We ran PBE on CeScSbH (space group I4/mmm) and found that its maximum local magnetic moment is 0.90 μ_B, its saturation magnetisation μ_0M_s is 0.23 T, its magnitude of the spin polarisation P at the Fermi energy is 80 % and its energy by which FM order is favored over the best competing order is 23 meV per magnetic atom. We ran r2SCAN on FeCo<sub>2</sub>Ir<sub>2</sub> (space group I4/mmm) and found that its maximum local magnetic moment is 3.33 μ_B, its saturation magnetisation μ_0M_s is 1.68 T, its magnitude of the spin polarisation P at the Fermi energy is 21 % and its energy by which FM order is favored over the best competing order is 28 meV per magnetic atom.